Computed values

HSE06+D3(BJ) predicts that HfS2Se2Ta (P3m1, #156) has a density of states within about 0.4 eV of the Fermi energy of 0.288 states/eV per atom.